1. missing O atom near the interface of amorphous HfO₂ with amorphous Al₂O₃, within a-Al₂O₃, 1.9 Å beyond interface 1, first shell of 3 Al: HISS (remark: one site in one model; a metastable level in HSE06; the same calculation in HSE06 missed its lab check) (+1/0) charge transition level above the a-HfO₂ VBM 4.14 eV
2. oxygen vacancy with incorporated nitrogen near the interface between amorphous HfO₂ and the amorphous SiO₂ beneath it, 5.5 Å from interface 1 on the amorphous HfO₂ side: r2SCAN (remark: one site in one model; the same calculation in HSE06 missed its lab check) (0/-1) charge transition level above the a-HfO₂ VBM 1.62 eV